Computed values

CuSrGe (space group P6_3/mmc) was studied in r2SCAN+rVV10, where its crystallographic density Dx equals 5.38 g/cm³, its energy relative to the most stable decomposition products equals 31 meV atom⁻¹, its energy of cohesion equals 3.84 eV per atom and its total density of states (TDOS) at EF equals 0.75 per eV per atom.
Within HSE, Nb3Pb2CsO10 (space group P4/mmm) is found to have a heat of formation of -2.3 eV per atom.
Au2Ca (space group Imma) was studied in GGA-PBEsol, where its logarithmic average phonon frequency ω_log equals 6.6 meV and its product λ⟨ω²⟩ of EPC constant and mean square phonon frequency equals 29 meV².
Within r²SCAN, SnKCl3 (space group R3c) is found to have a computed bandgap energy of 3.6 eV.
Sn4Cu3Se2I7 (space group P3m1) was studied in HSE06+D3, where its V/N equals 30 Å^3/atom.
LiSb (space group P4/mmm) was studied in r2SCAN+rVV10, where its crystallographic density Dx equals 5.01 g/cm³, its energy of cohesion equals 2.66 eV per atom and its total density of states (TDOS) at EF equals 0.281 per eV per atom.
Within HSE, Ag3AsI6 (space group P-3) is found to have a computed bandgap energy of 2.3 eV.
Within r²SCAN, ordered Sr0.5Ca0.5SiN2 (space group I-4) is found to have a net spin moment of 0.0 μ_B/atom.
AlPtRhLi (space group F-43m) was studied in phonons alone in PBEsol, at 300 K, where its electron mean free path λ (300 K) equals 37.5 nm.
Al3Hf5 (space group I4/mcm) was studied in GGA-PBEsol, where its crystallographic density Dx equals 10.44 g/cm³ and its total density of states (TDOS) at EF equals 1.21 per eV per atom.
Nb3NaO4 (space group P-4m2) was studied in r²SCAN, where its square root of the Fermi-surface average of v_F² equals 2.66 10⁵ m/s.
As measured, CuI (F-43m) has a hole mass of 1.4 m_e (from emission band temperature shift, exciton-electron collision emission). zinc-blende CuI was studied in r2SCAN+rVV10, averaged at 300 K, where its ⟨mh*⟩ equals 0.79 m₀.
Within r²SCAN, TaZrLaO6 (space group P321) is found to have a computed minimum vertical gap between the valence and conduction bands of 4.69 eV.
Within HSE, VNbK2O6 (space group Amm2) is found to have a computed minimum vertical gap between the valence and conduction bands of 4.12 eV.
BiMgSrSb (space group P4/nmm) was studied in r2SCAN+rVV10, where its net spin moment equals 0.0 μ_B/atom.
ThAgTeF3 (space group R3m) was studied in r²SCAN, where its net spin moment equals 0.0 μ_B/atom.